Calculated properties

r²SCAN predicts that CdLa4OS6 (P63mc) has an electron effective mass m* of 6.73 mₑ.
SevenNet-l3i5+D3(BJ) (machine-learned potential) predicts that ScInN$_2$ (C2/m, No. 12) has a formation enthalpy of -0.96 eV per atom.